First-principles data

v2-sregTM gives EuOBr (P4/nmm) a net moment of 2.0 μB/atom.

HSE predicts that the (110) surface of ScHfCo₂ (P4/mmm) (d_slab = 8.8 Å) has a net moment of 0.3 μB/atom.

TASK predicts that K2VBr6 (C2/m) has a net moment of 0.1 μB/atom.

HSE gives the (101) surface of Ru2CoAl2 (I4/mmm) (9.0 Å film) a net moment of 0.7 μB/atom.

HSE gives the (110) surface of Sn₂MnTe₄ (C2/m) (d_slab = 11.7 Å) a net moment of 0.6 μB/atom.

GGA-PBEsol predicts that CrTi2TaN4 (P2/m) has a net moment of 0.2 μB/atom.

r²SCAN+SOC predicts that SmTlTe₂ (R3̄m) has a net moment of 1.3 μB/atom.

HSE03 predicts that RaMnSbF (P4/nmm) (remark: not the ground state) has a net moment of 1.2 μB/atom.

r²SCAN predicts that the (110) surface of thortveitite-type Mn₂As₂O₇ (d_slab = 15.7 Å) (remark: not the ground state) has a net moment of 0.9 μB/atom.

HISS gives the (100) surface of Fe₃N₂ (Pnma) (d_slab = 5.7 Å) a net moment of 1.8 μB/atom.

DFT-LDA gives Ni₃Fe (P6₃/mmc) a net moment of 1.2 μB/atom. In the lab, Ni3Fe (Cu3Au type, Pm-3m) shows a saturation moment per atom of 1.2 μB (0 K, ordered state).

r²SCAN gives an atomically thin sheet of WMoVSe₆ (Cm) (2 layers thick) a net moment of 0.1 μB/atom.